Computed values

Q: What does PBE+D3(BJ) give for WMoS3Te in No. 156 (-3% isotropic strain within the (0001) plane)?
A: The out-of-plane strain normal to (0001) is 1.095 %.

Task: estimate the PBE+D3(BJ) result for GaS in No. 166 (+2.4% isotropic strain within the (0001) plane).
Answer: out-of-plane strain normal to (0001) -1.425 %

Task: estimate the DFT-PBE result for MgAl2O4 in R3m (-0.5% biaxial strain in the (0001) plane).
Answer: out-of-plane strain normal to (0001) 0.245 %

Q: What does PBE+D3(BJ) give for ZrTiS2Se2 in No. 156 (-1.5% isotropic strain within the (0001) plane)?
A: The out-of-plane strain normal to (0001) is 0.946 %.

Q: What does DFT-r2SCAN give for Hf5ZrN6 in No. 187 (-3% isotropic strain within the (0001) plane)?
A: The out-of-plane strain normal to (0001) is 1.461 %.

Task: estimate the PBE+D3(BJ) result for V2WMoS8 in No. 187 (-1% isotropic strain within the (0001) plane).
Answer: out-of-plane strain normal to (0001) 0.362 %

Task: estimate the DFT-PBEsol result for MgCd2ZnO4 in No. 156 (-1.5% isotropic strain within the (0001) plane).
Answer: out-of-plane strain normal to (0001) 1.448 %

Q: What does PBE+D3(BJ) give for NbTaS2Se2 in No. 156 (-3% isotropic strain within the (0001) plane)?
A: The out-of-plane strain normal to (0001) is 0.992 %.

Task: estimate the DFT-PBEsol result for hexagonal Pd2Ge in No. 189 (+3% isotropic strain within the (0001) plane).
Answer: out-of-plane strain normal to (0001) -5.595 %

Task: estimate the PBE+D3(BJ) result for beta-InSe (-4.5% isotropic strain within the (0001) plane).
Answer: out-of-plane strain normal to (0001) 2.668 %

Q: What does DFT-PBE give for PbGe2Se3 in No. 164 (-0.8% isotropic strain within the (0001) plane)?
A: The out-of-plane strain normal to (0001) is 0.668 %.

Task: estimate the DFT-PBEsol result for ScIn2GaO6 in R3 (-0.75% biaxial strain in the (0001) plane).
Answer: out-of-plane strain normal to (0001) 0.755 %

Task: estimate the DFT-PBE result for Mn3IrAl3Sn in No. 187 (-2.4% isotropic strain within the (0001) plane).
Answer: out-of-plane strain normal to (0001) 1.497 %

Task: estimate the DFT-PBEsol result for 4H-SiC in No. 186 (-2.4% isotropic strain within the (0001) plane).
Answer: out-of-plane strain normal to (0001) 0.518 %

Q: What does PBE+D3(BJ) give for InGa3Se3S in No. 156 (-1.6% isotropic strain within the (0001) plane)?
A: The out-of-plane strain normal to (0001) is 1.048 %.

Q: What does PBE+D3(BJ) give for TaMoSe4 in P-6m2 (-1.5% biaxial strain in the (0001) plane)?
A: The out-of-plane strain normal to (0001) is 0.510 %.

Q: What does DFT-PBEsol give for GaIn6P7 in No. 160 (-2.4% isotropic strain within the (0001) plane)?
A: The out-of-plane strain normal to (0001) is 1.475 %.

Task: estimate the DFT-PBE result for Ge2SiN4 in R3m (-1.5% biaxial strain in the (0001) plane).
Answer: out-of-plane strain normal to (0001) 0.415 %

Q: What does DFT-r2SCAN give for huntite-type LaFe3B4O12 (+0.75% isotropic strain within the (0001) plane) (remark: not the ground state)?
A: The out-of-plane strain normal to (0001) is -0.848 %.

Q: What does DFT (LDA) give for Hf2Ru2AsP in No. 174 (-1% isotropic strain within the (0001) plane)?
A: The out-of-plane strain normal to (0001) is 1.018 %.

Q: What does DFT-PBEsol give for Ti2TaAlC2 in No. 194 (-1.2% isotropic strain within the (0001) plane)?
A: The out-of-plane strain normal to (0001) is 0.852 %.

Q: What does DFT-r2SCAN give for VNbCN in No. 156 (-3% isotropic strain within the (0001) plane)?
A: The out-of-plane strain normal to (0001) is 1.477 %.

Q: What does DFT-PBE give for TiPdGe in P-62m (-0.5% biaxial strain in the (0001) plane)?
A: The out-of-plane strain normal to (0001) is 0.660 %.

Q: What does PBE+D3(BJ) give for TaWSSe3 in No. 156 (+2.25% isotropic strain within the (0001) plane)?
A: The out-of-plane strain normal to (0001) is -0.656 %.